Calculations on the (11-20) rhombohedral Al2PtCa surface in R3m (thickness t = 4.3 Å) with hybrid DFT (HSE06) yield a vacuum work function of 2.84 eV.

With DFT (PBEsol), we obtain for the (10-10) hexagonal In3NiPt2La3 surface in P-62m (thickness t = 19.7 Å) a vacuum work function of 2.89 eV.

With DFT (r2SCAN), we obtain for the (0 0 1) tetragonal Cu8Ni surface in I4/mmm (thickness t = 7.1 Å) a vacuum work function of 4.62 eV.

Calculations on the (0 0 1) monoclinic Zn3NiPt surface in C2/c (thickness t = 4.3 Å) with vdW-DF-cx yield a vacuum work function of 4.09 eV.

With DFT (r2SCAN), we obtain for the (1 1 0) orthorhombic Ni3Ti2Si4 surface in Cmce (thickness t = 9.4 Å) a vacuum work function of 4.66 eV.

Calculations on a thin film exposing the (100) face of V4N3 (approx. thickness 8 Å, Fe instead of the outermost V) with DFT (r2SCAN) (remark: doubtful) yield a vacuum work function of 4.17 eV.

With DFT (r2SCAN), we obtain for the (11-20) hexagonal MoW2TaN4 surface in P-6m2 (thickness t = 7.1 Å) a vacuum work function of 4.30 eV.

Calculations on the (0 1 0) monoclinic Ba4TeI4 surface in C2/m (thickness t = 9.7 Å) with HSEsol yield a vacuum work function of 2.14 eV.

With HISS, we obtain for the (1 1 0) tetragonal GaMn4Hf5 surface in P4/mmm (thickness t = 6.7 Å) a vacuum work function of 4.26 eV.

Calculations on the (1 1 0) inverse Heusler AlCoFe2 surface (thickness t = 8.0 Å) with hybrid DFT (HSE06) (remark: doubtful) yield a vacuum work function of 4.90 eV.

With HSE03, we obtain for a thin film exposing the (11-20) face of Zr4CSb2As (approx. thickness 7 Å, P instead of the outermost Sb) a vacuum work function of 3.76 eV.

Calculations on the (1 0 0) tetragonal Pt8Hf surface in I4/mmm (thickness t = 12.6 Å) with DFT (r2SCAN) yield a vacuum work function of 5.26 eV.

With hybrid DFT (HSE06), we obtain for the (1 0 0) tetragonal Al3Co4Ta surface in I4/mmm (thickness t = 8.2 Å) (remark: doubtful) a vacuum work function of 4.57 eV.

Calculations on the (100) surface of BaCoSi2 in Pmmn (9.7 Å film) with DFT-LDA yield a vacuum work function of 2.77 eV.

Calculations on a thin film exposing the (110) face of CuHfSc2 (approximately 9 Å thick, indexed in the ordered unit cell, with Mn on the outermost Cu sites) with DFT (PBEsol) yield a vacuum work function of 3.55 eV.

With r²SCAN+SOC, we obtain for the (1 0 0) tetragonal RhZr4Ge surface in I422 (thickness t = 13.1 Å) a vacuum work function of 3.17 eV.